First-principles data

## CHCl insertion into H3Si-SiH3
CCSD(T) (Psi4, basis: cc-pV(T+d)Z) results
E(products) − E(reactants): -376.33 kJ/mol

## oxygen on +4%-strained Tc_ML/Pt(111)
RPA (VASP) results
adsorption energy of oxygen at a coverage of 1/4 ML: -3.94 eV
adsorption energy of oxygen on increasing the coverage from 1/4 to 1/2 ML: -3.41 eV

## P for Si in plane 5 (site 3, with 1 Ge and 3 Si as neighbours) at a contact of amorphous Ti0.50(Si,Ge)0.50 on Si0.5Ge0.5, wide sample 3
HSE06+SOC results
segregation energy E_seg from the bulk: -0.82 eV
change in electron Schottky barrier height: -0.457 eV

## H migration along O–Si⁴⁺–O at the Si(001)/SiO2 interface (model A, site 12, Si–O–Si angles 136° and 139°)
DFT-HSE06 results
reaction energy ΔE for the diffusion step: 0.610 eV

## Σ17(410) Cu GB with C_i at site 2 and C_Cu at the loose site
LDA (VASP, on a learned potential's structure, mesh ang: 32) results
segregation energy per point defect: -1.09 eV
GB energy: -0.25 J/m²

## antimony dopant replacing silicon at site 1 of atomic plane 4 (coordinated by 4 Si) at the interface between silicon and amorphous Pt0.50Si0.50, sample 3
HSE06+SOC results
segregation energy E_seg from the bulk: -0.88 eV
change in electron Schottky barrier height: -1.036 eV

## Σ3 coincidence site lattice (CSL) boundary on the (111) plane of Mo
LDA (CP2K, unrelaxed, basis: double-ζ polarised, mesh ang: 28, reach ang: 12, transmission mesh ang: 130) results
RA: 0.809 fΩ m²

## Al_Si on the film side of the a-Ti0.62Si0.38/Si contact (sample 2, site 6, coordinated by 9 Ti)
a tunnelling model on HSE06+SOC results
log₁₀ of contact resistivity ρ_c in Ω-cm²: -8.54

## O/Zr(0001) at -1.3% strain
r²SCAN (VASP, four layers) results
adsorption energy of oxygen at a coverage of 1/4 ML: -6.23 eV
adsorption energy of oxygen on increasing the coverage from 1/4 to 1/2 ML: -6.07 eV
incremental adsorption energy of O from 1/2 to 1 ML coverage: -5.36 eV

## oxygen on Ir(111), after 1 L of O2 at 450 K
kinetic Monte Carlo on the mean of r²SCAN and BEEF-vdW results
oxygen coverage: 0.09 ML

## O2 interacting with the Ru(0001) slab carrying 1/2 ML of chemisorbed oxygen
BEEF-vdW (VASP, free layers: 2, k points: 12, layers: 4) results
activation barrier for dissociation of O2: 0.00 eV
reaction energy for dissociative O2 adsorption: -3.30 eV
electron work function prior to the arrival of O2: 6.19 eV

## a Σ9(114) grain boundary in Cu
LDA (CP2K, unrelaxed, basis: double-ζ polarised, mesh ang: 24, reach ang: 12, transmission mesh ang: 130) results
RA: 0.112 fΩ m²

## loss of COF2 from F3Si–OCF3
MP2 (PySCF, basis: jun-cc-pV(Q+d)Z) results
reaction energy ΔE: -0.274 eV

## H hopping along P(for O)-Si⁴⁺-O in amorphous SiO2, model E (around 40: Si-O-Si 123° and 119°)
HSE06 (CP2K, on relaxed structures, auxiliary basis: admm-tzp, force limit: 0.02, mesh: 1) results
reaction energy ΔE for the diffusion step: 1.92 eV

## (10-14) grain boundary of ruthenium whose interstitial holes 1 and 3 are both filled by O
r²SCAN (CP2K, on a learned potential's structure, mesh ang: 28, transmission mesh ang: 130) results
RA: 0.79 fΩ m²

## Al for Si in plane 3 (site 1, with 1 Ge and 3 Si as neighbours) at a contact of amorphous Ti0.50(Si,Ge)0.50 on Si0.5Ge0.5, wide sample 3
HSE06 (our DFT code, unrelaxed) results
segregation energy E_seg from the bulk: -0.31 eV
change in electron Schottky barrier height: 0.263 eV

## Si diffusion at the SiO2/Si(110) interface via the O–Si⁴⁺–O path (model A, hop around site 27, ∠Si–O–Si = 143° and 151°)
r²SCAN (VASP, on a learned potential's structure, mesh: 2) results
reaction energy ΔE for the diffusion step: -1.22 eV

## B hop via Si2+–O–Si4+ (Si(001)/SiO2 interface, model A, crossing 19, θ(Si–O–Si) = 144°, ε = -1.2%)
HSE06 (VASP, on a learned potential's structure, mesh: 2) results
reaction energy ΔE for the diffusion step: 0.250 eV

## B for Si in plane 2 (site 1, with 4 Si as neighbours) at a contact of amorphous Ti0.50Si0.50 on Si, sample 22
HSE06+SOC results
segregation energy E_seg from the bulk: -0.85 eV
change in electron Schottky barrier height: 0.428 eV

## Σ19(331) grain boundary in Rh with S at interstitial site 1
DFT-r2SCAN results
segregation energy per point defect: -1.39 eV
GB energy: -0.15 J/m²
excess volume per unit grain boundary area: 0.796 angstrom

## Si migration along the O–Sn–O path (Sn substituting for Si⁴⁺) at the Si(110)/SiO2 interface (model A, around site 9, Si–O–Si angles of 129° and 177°)
DFT-HSE06 results
reaction energy ΔE for the diffusion step: -2.33 eV

## Ru (11-24) grain boundary with N at interstitial site 2
r²SCAN (VASP, on a learned potential's structure, cutoff ev: 450, mesh ang: 32, semicore: True) results
segregation energy per point defect: -1.37 eV

## a Σ9(114) grain boundary in Mo with S for its roomy atom
r²SCAN (VASP, on a learned potential's structure, cutoff ev: 450, mesh ang: 32, semicore: True) results
segregation energy per point defect: -1.62 eV
GB energy: 0.89 J/m²

## Mo Σ13(510) GB + C_i (site 1)
r²SCAN (our DFT code, on a learned potential's structure, mesh ang: 32) results
segregation energy per point defect: -2.31 eV
GB energy: 0.5 J/m²